Simulation summary

| crystal | case | functional | remark | result |
|---|---|---|---|---|
| amorphous HfO₂ with 6.7 OH groups/nm² | surface O atom (bonded to H and Hf, and to Ti of the adsorbate; 2.0 Å below the adsorbate-free surface's top heavy atom; one of 2 alike) beside intact adsorbed TiF4, surface coverage 0.84 nm⁻² | PBEsol ΔSCF on r2SCAN+rVV10 geometries | its lab check passed, but had no case like this; one small patch, and a learned potential made the glass; partly dissociated, with a bond stretched by over 18%; a bond of the surface opens | core-level O 1s binding energy (from the vacuum level of the adsorbate-free surface, calibrated to one measured line) 536.07 eV; core-level O 1s binding-energy shift (relative to the substrate's own line) 1.56 eV |
| hydroxylated (0001) surface of wurtzite ZnO with 5.6 bridging OH groups per nm² | surface O atom (bonded to 3 Zn, and to In of the adsorbate; level with the adsorbate-free surface's top heavy atom) beside the adsorbed product of the step O-H* + InCp → O-In* + CpH, surface coverage 0.92 nm⁻² | r2SCAN ΔSCF on r2SCAN+rVV10 geometries | its lab check passed, but had no case like this; the slab has an unscreened polarization field; the slab's own field lowers the top's lines by roughly 0.2 eV against the substrate's; the product may have lower forms | core-level O 1s binding energy (from the vacuum level of the adsorbate-free surface, calibrated to one measured line) 532.40 eV; core-level O 1s binding-energy shift (relative to the substrate's own line) -0.87 eV; initial-state part of the O 1s shift (relative to the substrate's own line) -0.50 eV |
| hydroxylated (001) surface of anatase TiO₂ with 4.7 terminal OH groups per nm² | surface O atom (bonded to 2 Ti, and to Ti of the adsorbate; 1.1 Å below the adsorbate-free surface's top heavy atom) beside the adsorbed product of the step O-TiBr3* + H2O → O-TiBr2(OH)* + HBr (earlier: TiBr4 binds at O-H and loses Br as HBr), surface coverage 0.78 nm⁻² | r2SCAN ΔSCF on r2SCAN+rVV10 geometries | its lab check passed, but had no case like this; the real surface's full reconstruction is left out; the product may have lower forms | core-level O 1s binding energy (from the vacuum level of the adsorbate-free surface, calibrated to one measured line) 535.82 eV; core-level O 1s binding-energy shift (relative to the substrate's own line) 0.16 eV; initial-state part of the O 1s shift (relative to the substrate's own line) 0.02 eV; final-state (screening) part of the O 1s shift (relative to the substrate's own line) 0.14 eV |
| Ru(0001) with a quarter monolayer of atomic oxygen adsorbed at hcp hollows in a (2×2) arrangement | O atom (bonded to C and Hf, and to Ru of the surface; one of 2 alike) of intact adsorbed Hf(OtBu)4, surface coverage 0.57 nm⁻² | PBEsol ΔSCF on r2SCAN+rVV10 geometries | its lab check passed, but had no case like this; a bond of the surface opens | core-level O 1s binding energy (from the Fermi level, calibrated to one measured line) 530.45 eV |
| amorphous SiO2 with 4.1 OH per nm² | surface O atom (bonded to Si, and to Zn of the adsorbate; 0.4 Å below the adsorbate-free surface's top heavy atom; one of 2 alike) beside the adsorbed product of the step O-H* + O-Zn(OH)* → (O)2Zn* + H2O (earlier: ZnMe2 binds at O-H and loses Me as CH4, then H2O replaces the grafted group's Me with OH, releasing CH4), coverage 0.69 per nm² | PBEsol ΔSCF on r2SCAN+rVV10 geometries | its lab check passed, but had no case like this; one small patch, and a learned potential made the glass; the surface is metastable, as it has a lower form; the product may have lower forms | core-level O 1s binding energy (from the vacuum level of the adsorbate-free surface, calibrated to one measured line) 536.99 eV; core-level O 1s binding-energy shift (relative to the substrate's own line) -1.17 eV |
| surface-hydroxylated (0001) α-Al₂O₃ (areal density of bridging OH = 15.3 nm⁻²) | surface O atom (bonded to H and 2 Al, and to Ta of the adsorbate; donating 2 H bonds to O; level with the adsorbate-free surface's top heavy atom) beside the adsorbed product of the step O-H* + O-TaCl4* → (O)2TaCl3* + HCl (earlier: TaCl5 binds at O-H and loses Cl as HCl), surface coverage 0.73 nm⁻² | HSE06 ΔSCF on r2SCAN+rVV10 geometries | its lab check passed, but had no case like this; the product may have lower forms | core-level O 1s binding energy (from the vacuum level of the adsorbate-free surface, calibrated to one measured line) 536.18 eV; core-level O 1s binding-energy shift (relative to the substrate's own line) 2.03 eV |
| β-Si₃N₄(0001) surface with 6.0 F and 6.0 NH per nm² | O atom (bonded to N and Si of the surface) of adsorbed atomic O, surface coverage 0.67 nm⁻² | r2SCAN ΔSCF on r2SCAN+rVV10 geometries | its lab check passed, but had no case like this; a bond of the surface opens | core-level O 1s binding energy (from the vacuum level of the adsorbate-free surface, calibrated to one measured line) 537.75 eV |
| hydroxylated monoclinic ZrO2(001), with 7.5 bridging OH per nm² | surface O atom (bonded to 2 Zr, and to Hf of the adsorbate; 0.1 Å below the adsorbate-free surface's top heavy atom; one of 2 alike) beside the adsorbed product of the step O-H* + O-Hf(NEtMe)3* → (O)2Hf(NEtMe)2* + HNEtMe (earlier: Hf(NEtMe)4 binds at O-H and loses NEtMe as HNEtMe), coverage 0.93 per nm² | HSE06 ΔSCF on r2SCAN+rVV10 geometries | its lab check passed, but had no case like this; the product may have lower forms | core-level O 1s binding energy (from the vacuum level of the adsorbate-free surface, calibrated to one measured line) 534.87 eV; core-level O 1s binding-energy shift (relative to the substrate's own line) -0.17 eV |